Computed values

Within PBEsol, TlAlPAs in Cm, #8 is found to have a Hill-averaged shear modulus GH of 31.78 GPa, a Hill-averaged Young's modulus of 81.68 GPa, a Poisson's ratio νH in the Hill approximation of 0.285, a longitudinal sound velocity vl (polycrystalline) of 4.322 km/s and a polycrystalline shear wave velocity of 2.369 km/s. Al3InP2As2 in Pmm2, #25 was studied in r2SCAN, where its density ρ equals 3.699 g/cc, its avg. NN distance rNN equals 2.432 angstrom, its a equals 4.005 angstrom, its b-axis length equals 4.018 angstrom, its unit-cell edge length c equals 11.37 angstrom and its mean bond length between the In site and its 4 nearest neighbours equals 2.567 angstrom. YbAgRuSi2 in F222, #22 was studied in r2SCAN, where its calculated electronic band gap equals 0.00 eV. Within r2SCAN, SrAl4S7 in C2/c, #15 (+2% strain along the [010] axis, no transverse cell relaxation) (remark: without LO-TO splitting) is found to have a highest Γ-point phonon frequency of 520 cm-1. ZrTiMo2Si2 in P4mm, #99 was studied in r2SCAN, where its volume equals 16.3 Å³/atom. Within r2SCAN, MgZnCdO3 in P1, #1 is found to have a volume of 13.1 Å³/atom. Within revTPSS, V3Ge2Sn in Imm2, #44 (remark: doubtful) is found to have a magnetization M of 0.55 μB/atom. BaAuIn3 in I4mm, #107 (biaxial ε∥ = +1%, (110) plane) was studied in MS2, where its density of states within about 0.2 eV of the Fermi energy equals 0.400 states/eV per atom. CuSnSeS2 in C2/m, #12 (in the PdSnSeS2 lattice) was studied in rVV10, where its density of states within about 0.2 eV of the Fermi energy equals 0.462 states/eV per atom. ordered Si0.5Ge0.5 in P63mc, #186 was studied in r2SCAN, where its density ρ equals 3.927 g/cc, its avg. NN distance rNN equals 2.397 angstrom, its a equals 3.912 angstrom, its unit-cell edge length c equals 12.85 angstrom and its mean bond length between the Ge site and its 4 nearest neighbours equals 2.400 angstrom. Experiment gives unstrained AgAlS2 (chalcopyrite, I-42d) a band gap of 3.13 eV. Within r2SCAN, chalcopyrite AgAlS2 (biaxial ε∥ = +1.2%, (110) plane) is found to have a calculated smallest direct gap of 2.469 eV. Within PET-MAD-S 1.6+D3(BJ) (machine-learned potential), PtCl3I in C2/m, #12 (biaxial ε∥ = -1.2%, (001) plane) is found to have a volume of 24.6 Å³/atom. Sr2ZnTe2F2 in P-4m2, #115 (biaxial ε∥ = +1.2%, (100) plane) was studied in DD-RSH-CAM, where its calculated smallest direct gap equals 3.120 eV. Within r2SCAN, YSF in Pnma, #62 is found to have a lowest zone-center optical phonon frequency (negative if imaginary) of 33.76 cm-1, a mean high-frequency relative permittivity of 4.156 and a n_avg (long-wavelength limit, mean over directions) of 2.039. Within SevenNet-l3i5 (machine-learned potential), SrAl2SnO6 in R3 is found to have a volume of 11.0 Å³/atom. CuSbF6 in R-3, #148 was studied in PBEsol, where its lowest zone-center optical phonon frequency (negative if imaginary) equals 20.78 cm-1.